Calculated properties

Al<sub>3</sub>Hf (I4/mmm, No. 139), D0_22 phase at stoichiometry by PBEsol + transition-state theory with r²SCAN vibrations (remark: the same calculation in r2SCAN missed its lab check on diffusion in compounds; a lower path may exist) -> E<sub>a</sub> of Hf net-transport diffusivity (not tracer) at 300 °C, ⊥ c 3.62 eV, log10[D_Hf (cm² s⁻¹)] for net mass transport, not tracer diffusion, at 100 °C, ⊥ c -51.9, log10[D_Hf (cm² s⁻¹)] for net mass transport, not tracer diffusion, at 300 °C, ⊥ c -34.8, log10[D_Hf (cm² s⁻¹)] for net mass transport, not tracer diffusion, at 400 °C, ⊥ c -30.1